{"formula": "ZnPdNi3Co3", "sg": "P4mm", "case": "-1.5% biaxial strain in the (110) plane, other dimensions held", "xc": "PBEsol", "magnetic moment per atom [μB per atom]": 0.86}
{"formula": "Sn3SiO8", "sg": "P2/m", "xc": "r²SCAN", "distance from silicon to the closest atom in its first coordination shell [Å]": 1.733, "first-shell Si bond distance (max.) [Å]": 1.924}